Crystal & Space group & System & Theory & Depth of the valence band maximum below the vacuum level in semilocal DFT [eV] & Electron affinity (semilocal DFT) [eV] \\
\hline
UMoO6 (uranyl molybdate) & P-1 & (100) face & r2SCAN+rVV10 & 8.88 & 7.31 \\